β-Si3N4(0001) (6.0 NH2/nm², 6.0 NH/nm²), N atom (in H5N2Si; bonded to 2 H and N) of the adsorbed product of the step N-SiH2Cl* + N2H4 → N-SiH2(NHNH2)* + HCl (earlier: SiH2Cl2 binds at N-H and loses Cl as HCl), adsorbate coverage of 0.67 per nm² / HSE06 ΔSCF on r²SCAN+rVV10 geometries (remark: its lab check passed, but had no case like this; the product may have lower forms) / binding energy E_b of the nitrogen 1s level with respect to the vacuum level of the surface without adsorbates (calibrated to one measured line): 404.20 eV / N 1s CLS relative to the substrate component: 3.76 eV
amino-functionalized (001) facet of monoclinic-phase HfO2, carrying 3.8 NH2 bridges and 3.8 OH bridges per nm², surface N atom (bonded to 3 H and Hf; donating an H bond to O; 0.9 Å above the adsorbate-free surface's top heavy atom) beside reacted HCOOH (split into CHO2 (on Hf) and H (on N)), adsorbate coverage of 0.95 per nm² / r²SCAN ΔSCF on r²SCAN+rVV10 geometries (remark: its lab check passed, but had no case like this; the surface is metastable, as it has a lower form; other products may be lower) / binding energy E_b of the nitrogen 1s level with respect to the vacuum level of the surface without adsorbates (calibrated to one measured line): 405.19 eV